{"formula": "GaN:Zr (P63mc, [Zr] = 2.7×10²¹ cm⁻³, 6.25% of Ga sites)", "case": "ordered array of charge-neutral dopants, undoped r2SCAN cell parameters, dopant point group 3m", "xc": "DFT (r2SCAN)", "remark": "not checked against measurements", "mean nearest-neighbor distance of Zr [Å]": 2.053, "shortest nearest-neighbor distance of Zr [Å]": 2.047, "longest nearest-neighbor distance of Zr [Å]": 2.069, "displacement of Zr from the lattice site [Å]": 0.01, "magnetic moment per dopant [μB]": 0.28, "mean nearest-neighbor distance of the replaced atom in the undoped host [Å]": 1.948}
{"formula": "m-HfO₂", "case": "complex formed by Hf-site Nb and Hf-site Ba, charge -2, spin 1/2, about C1 symmetry, nucleus: O with 1 Hf at 1.99 Å, 1 Nb at 1.99 Å and 1 Ba at 2.55 Å, 1.99 Å from the atom with the most spin", "xc": "DD-PBE0 on HSE06 geometries", "isotropic ¹⁷O hyperfine coupling a [MHz]": 3.69, "axial ¹⁷O hyperfine coupling b (A∥ = a + 2b) [MHz]": -5.58, "net spin on the atom (in its Voronoi cell) [electrons]": 0.045}
{"formula": "Mg3CdTe4", "sg": "P-43m", "case": "P on Cd's site, an ordered alloy", "xc": "DD-RSH-CAM", "lowest stable charge [e]": -3}
{"formula": "protolytic elimination of HF from PtF₆ + CH₃OH to form Pt(CH₃O)F₅ in the gas phase", "xc": "PBE0-D3(BJ)//ωB97X-D3(BJ)", "remark": "the same calculation in ωB97M-V missed its lab check on activation energies; strong spin-orbit coupling is left out", "transition-state enthalpy at 298 K (relative to the separated reactants, triplet path, step 1 of 2) [kJ/mol]": -41.1}
{"formula": "the reaction Mo(PF3)2* → Mo(PF3)* + PF3* on Si-terminated Mo5Si3(110)", "xc": "r2SCAN+rVV10//rev-vdW-DF2", "remark": "the same calculation in rev-vdW-DF2 missed its lab check; an earlier saddle may be higher", "activation barrier from the adsorbed reactant [eV]": 1.92}
{"formula": "clean anatase TiO₂(101)", "case": "ligand transfer O* + MoF6 → O-MoF5* + F*, which hands F to a top Ti atom (originally bonded to 5 O), 1.55 nm² supercell", "xc": "HSE06-D3(BJ)//r2SCAN+rVV10", "remark": "not checked against measurements; a barrierless path may exist; a lower path may exist", "activation barrier (from the adsorbed state) [eV]": 0.23, "transition-state energy (relative to the separated reactants) [eV]": -0.37, "reverse barrier [eV]": 1.89, "overall barrier (largest rise from any state to a later one) [eV]": 0.23}
{"formula": "rutile SnO₂", "case": "complex formed by Sn-site In and O-site F, charge +1, spin 1/2, about Cs symmetry, nucleus: Sn with 6 O at 2.01 to 2.18 Å, 2.18 Å from the atom with the most spin", "xc": "hybrid DFT (HSE06)", "remark": "the isotropic part lacks core polarization", "principal ¹¹⁹Sn hyperfine value (smallest in size) [MHz]": 97.9, "principal ¹¹⁹Sn hyperfine value (middle in size) [MHz]": 104, "principal ¹¹⁹Sn hyperfine value (largest in size) [MHz]": 118}
{"formula": "bare Pd(111)", "case": "C atom (in C2H5Ga; bonded to 2 H, C and Ga) of reacted GaEt3 (split into C2H5Ga (on Pd) and 2 × C2H5 (on Pd)), coverage 0.95 per nm²", "xc": "PBEsol ΔSCF on r2SCAN+rVV10 geometries", "remark": "its lab check passed, but had no case like this; other products may be lower", "core-level C 1s binding energy (from the Fermi level, calibrated to one measured line) [eV]": 283.81}
{"formula": "SiH2(NEt2)2 adsorbed on Ge(100)-(2×1), with one OH and one H on each dimer, and every OH on the same side of the row", "case": "coverage 0.39 per nm², reacted: split into SiC8H22N2O (with OH from the surface, unbound) and H (on Ge), 1 Si-H bond opened", "xc": "r2SCAN+rVV10", "remark": "not checked against measurements; other products may be lower", "reactive adsorption energy from the gas (negative if exothermic) [eV]": -1.85}
{"formula": "beta-Ga₂O₃", "case": "Ga-site K, octahedral Ga site, -2 charge state", "xc": "HSE06 (partly with r2SCAN force constants) + T-matrix", "remark": "not checked against measurements; the defect's scattering is probably a little low; a charged defect's resonance can depend on the cell's size", "lowest resonant phonon-scattering frequency (sharp or broad, from the scattering phase shifts) [THz]": 2.9}
{"formula": "Si", "sg": "Fd3̄m, cubic", "case": "Pd interstitial at the perfect screw dislocation, Burgers vector 1/2⟨110⟩, line along ⟨110⟩, core structure: glide set, reconstructed with a double period, one defect per 15.4 Å of line", "xc": "DFT (r2SCAN)", "remark": "this method missed its lab check", "binding energy to the dislocation (positive if they attract, charge 0) [eV]": 1.14}
{"formula": "Ga-Zn-O in the amorphous phase (Ga:Zn at. ratio 5:1)", "case": "H atom (of a hydroxyl; nearest O at 1.007 and 1.56 Å; its O has Ga at 1.89 Å (which has 4 O), Zn at 2.02 Å (4 O), Zn at 2.20 Å (5 O)) at interstitial H (charge +1; as a hydroxyl; nearest metals Ga at 2.4 Å, Zn at 2.5 Å, Zn at 2.5 Å, Ga at 2.6 Å and Ga at 2.8 Å)", "xc": "DFT (r2SCAN)", "remark": "such values missed their lab check, which had only other elements; a learned potential made the glass", "quadrupole coupling C_Q of ²H [MHz]": 0.172, "field-gradient asymmetry η": 0.04}
{"formula": "H at an N vacancy near the interface of hexagonal BN with monolayer WSe₂", "case": "1.9 Å into the h-BN from interface 1", "xc": "HSE06+D3(BJ)", "remark": "one site in one model; shallow levels aren't counted; includes a wider rearrangement of the stack; its depth differs with its charge", "stable charge across the gap of monolayer WSe2 [e]": 0.00}
{"formula": "added W atom in a-Si:H (H content 10 at.%)", "case": "EF − E_VBM = Eg/2", "xc": "HSE06 on r2SCAN geometries", "remark": "not checked against measurements; a learned potential made the glass; no lower charge was tried", "most stable charge state [e]": 0.00}
{"formula": "In-Ga-O in the amorphous phase (In:Ga at. ratio 1:2)", "case": "Ga atom (with a share of the trapped electrons; neighbours O at 1.90, 1.90 and 1.91 Å; nearest metal Ga at 2.39 Å; 2.25 Å from the defect) at an O vacancy holding one H (charge -1; as H on metal; the missing O was bonded to 3 Ga; nearest metals Ga at 1.9 Å, Ga at 2.2 Å, Ga at 2.5 Å, Ga at 2.5 Å and Ga at 2.9 Å)", "xc": "HSE06 on r2SCAN geometries", "remark": "such values missed their lab check; a learned potential made the glass; metals trap two of the electrons, and in HSE06 such forms are almost never as stable as charge +1; includes a lasting rearrangement of the glass", "quadrupole coupling C_Q of ⁷¹Ga [MHz]": -21.9, "field-gradient asymmetry η": 0.33}
{"formula": "reaction AlH(iPr-amd)* → AlH* + iPr-amd* on Al-terminated Ni2Al3(10-11)", "case": "iPr-amd: N,N'-diisopropylacetamidinate", "xc": "rev-vdW-DF2", "remark": "this method puts whole depositions too far uphill", "reaction energy (each species adsorbed separately) [eV]": -0.08}
{"formula": "In(CH3)3/Cu(110) (clean surface)", "case": "coverage 0.93 per nm², reacted: split into InCH3 (on Cu) and 2 × CH3 (on Cu), 2 In-C bonds opened", "xc": "r2SCAN+rVV10", "nonlocal dispersion term of the adsorption energy [eV]": -0.56}
{"formula": "Mo", "sg": "Im3̄m, cubic", "case": "palladium as a solute on the (110) face, unreconstructed vicinal (5 4 1̄) surface, steps along [11̄1], terrace width 11.5 Å, one Pd per 8.1 Å of step length, relative to Pd substituting for a surface-layer Mo atom at the terrace center", "xc": "r2SCAN+rVV10 on rescaled PBEsol geometries", "remark": "not checked against measurements", "site energy (in place of a step-edge Mo atom) [eV]": -0.34, "site energy (in place of a top-layer Mo atom at the step's foot) [eV]": 0.65, "site energy (attached to the step as an adatom, with the extra Mo atom at the bulk's energy) [eV]": -0.31, "site energy (as an adatom on the terrace, with the extra Mo atom at the bulk's energy) [eV]": 0.05}
{"formula": "hydroxylated monoclinic ZrO₂ (1̄11) facet with 4.5 μ-OH groups per nm²", "case": "Si atom (bonded to 3 O and C, and to O of the surface) of intact adsorbed Si(nPr)(OMe)3, surface concentration Γ = 0.75 nm⁻²", "xc": "HSE06 ΔSCF on r2SCAN+rVV10 geometries", "remark": "not checked against measurements; a bond of the surface opens", "core-level Si 2p3/2 binding-energy shift (relative to Si bonded to 3 O and C in gaseous Si(nPr)(OMe)3) [eV]": 0.18}
{"formula": "transition state for diffusion of H into the Al-terminated θ-CuAl2(001) surface", "case": "between the most stable adsorbed and absorbed (≤ 2.15 Å deep) states of H, at 1.4 atoms/nm²", "xc": "rev-vdW-DF2", "vibrational frequency of H in the fixed host (lower of two modes across the path) [cm⁻¹]": 523, "vibrational frequency of H in the fixed host (higher of two modes across the path) [cm⁻¹]": 1585}
{"formula": "reaction Al(CH3CH(CH2)CH3)(iPr-amd)* → Al(iPr-amd)* + CH3CH(CH2)CH3* on Al-terminated NiAl(100)", "case": "iPr-amd: N,N'-diisopropylacetamidinate", "xc": "optB88-vdW//rev-vdW-DF2", "remark": "this method puts whole depositions too far uphill", "reaction energy (each species adsorbed separately) [eV]": 0.00}
{"formula": "two-layer slab of CdI₂-type PbBr₂ stacked parallel as AbC BcA", "case": "sites labeled bottom to top, uppercase for anions and lowercase for cations", "xc": "rev-vdW-DF2", "remark": "not checked against measurements", "interlayer shear mode of rigid layers [cm-1]": 12.4, "interlayer breathing mode of rigid layers [cm-1]": 21.8}
{"formula": "chlorinated α-Al2O3(0001), with 5.1 terminal Cl and 5.1 bridging OH per nm²", "case": "recoil ejection of OH from the surface, COM kick to OH along the outward normal, E_recoil = 10.66 eV, 3 O-Al bonds to slab, group's O at depth 2.63 Å from topmost atom, A_cell = 1.37 nm², T = 0 K, one run", "xc": "r2SCAN molecular dynamics", "kinetic energy of the OH along the normal (at 4.97 fs) [eV]": 9.66, "kinetic energy of the OH along the normal (at 10.11 fs) [eV]": 7.46, "kinetic energy of the OH along the normal (at 16.09 fs) [eV]": 4.45, "kinetic energy of the OH along the normal (at 24.46 fs) [eV]": 2.25, "kinetic energy of the OH along the normal (at 36.46 fs) [eV]": 1.30, "kinetic energy of the OH along the normal (at 49.96 fs) [eV]": 1.13}
{"formula": "gaseous SnCpCl3", "case": "name: trichloro(cyclopentadienyl)tin", "xc": "binary-encounter-Bethe (BEB) theory on G0W0 levels//ωB97X-D3(BJ)", "remark": "not checked against measurements", "total electron-impact ionization cross section at 70 eV [Å²]": 25.3, "total electron-impact ionization cross section at 100 eV [Å²]": 24.2, "total electron-impact ionization cross section at 200 eV [Å²]": 18.7, "total electron-impact ionization cross section at 500 eV [Å²]": 10.7, "total electron-impact ionization cross section at 1000 eV [Å²]": 6.41}
{"formula": "ordered Hf₀.₅Zr₀.₅O₂", "sg": "Pc, monoclinic", "case": "complex formed by a vacant Hf site and Hf-site W, polar orthorhombic phase, Hf and Zr in alternate (001) planes, charge -3, spin 1/2, about C1 symmetry, nucleus: W with 7 O at 1.82 to 2.32 Å, part of the defect and with the most spin", "xc": "hybrid DFT (HSE06)", "remark": "transition-metal guests' couplings missed their lab check; much of the isotropic part may be the PAW potential's error; the PAW potential made test molecules' isotropic parts too large; the orbital term is left out, and may be large; the isotropic part lacks core polarization; in a test radical the isotropic part was over 25% off the all-electron value", "isotropic ¹⁸³W hyperfine coupling a [MHz]": -179}
{"formula": "intermetallic Mo₃Al", "sg": "Pm3̄n, cubic", "case": "B interstitial defect, p(B₂H₆) = p(H₂) = 1 bar, assuming no compound formation", "xc": "PBEsol on rescaled r2SCAN geometries", "remark": "not checked against measurements", "log10 of the solubility in B atoms per host atom (100 °C)": -26.1, "log10 of the solubility in B atoms per host atom (400 °C)": -11.9, "log10 of the solubility in B atoms per host atom (800 °C)": -5.3}
{"formula": "cyclo[CCH₂CHCHCCH₂CHCH](ads) + O(ads) → cyclo[CCH₂CHCHCCHCHCH](ads) + OH(ads) on Rh(100)", "xc": "rev-vdW-DF2", "remark": "this method missed its lab check; a lower path, on which other bonds change too, may exist", "activation barrier from the separately adsorbed reactants [eV]": 1.04}
{"formula": "IrSi (iridium silicide)", "sg": "Pnma, orthorhombic", "case": "Mg interstitial defect", "xc": "optB86b-vdW on r2SCAN geometries", "remark": "not checked against measurements; it pushes an atom of Ir off its site", "solution energy (against bulk Mg) [eV]": 1.48}
{"formula": "(2×1)-reconstructed Si₀.₅Ge₀.₅(100) with each dimer atom capped by a single H", "case": "reacted NH (turned into NH2 (with H from the slab, on Si)), surface concentration Γ = 0.82 nm⁻²", "xc": "r2SCAN on r2SCAN+rVV10 geometries", "remark": "one random arrangement of the alloy; other products may be lower", "shift of the vacuum level by the adsorbate (relative to the adsorbate-free surface) [eV]": -0.30}
{"formula": "cubic In₂O₃ (space group Ia-3) in which B replaces 3.12% of the In atoms (9.5×10²⁰ cm⁻³)", "case": "neutral dopants periodically arranged on sites of symmetry 1 with 6-fold oxygen coordination, undoped lattice constants from r2SCAN, SOC omitted", "xc": "DFT (r2SCAN)", "remark": "not checked against measurements; another form is close in energy, and other methods may prefer it", "computed mean energy of the impurity band in the gap (above the valence band edge) [eV]": 0.20, "computed bottom of the impurity band in the gap (above the valence band edge) [eV]": 0.04, "computed top of the impurity band in the gap (above the valence band edge) [eV]": 0.35, "filling of the impurity band in the gap [%]": 100, "share on B of the impurity band in the gap [%]": 0.0, "share on B's neighbors of the impurity band in the gap [%]": 49}
{"formula": "rhombohedral perovskite LaAlO₃", "case": "H interstitial defect, charge -1, Ci symmetry, local vibrational mode: the highest of 3", "xc": "HSE06 at r2SCAN's lattice", "harmonic wavenumber (80-site cell, one k-point) [cm-1]": 2087}
{"formula": "aqueous conversion of [Zr(H3SiO4)(OH)2(H2O)3]⁺ (distorted octahedral, singlet, ligand bound by 1 O, protonated at O ×3) to [Zr(H3SiO4)(OH)2(H2O)4]⁺ (pentagonal bipyramidal, singlet, ligand bound by 1 O, protonated at O ×3)", "case": "balanced by liquid water; ligand, in any protonation state: silicate", "xc": "LC-ωPBE-D3(BJ)/SMD//B3LYP-D4 with no outer waters", "remark": "not checked against measurements", "standard Gibbs energy change at 25 °C [kJ/mol]": 42.5}